We ran DFT-PBEsol on Ti diffusion along the fcc-Rh (001) Σ5 twist grain boundary (remark: the same calculation in r2SCAN missed its lab check; may depend on the cell's width) and found that its relative energy of the Ti interstitial or interstitialcy, referenced to the most stable Ti state there is 1.80 eV.